Calculated properties

According to MACE-MPA-0 (machine-learned potential), Ni₃Co₄Fe₇ [P4mm, no. 99] has a cell volume per atom of 11.7 A^3/atom.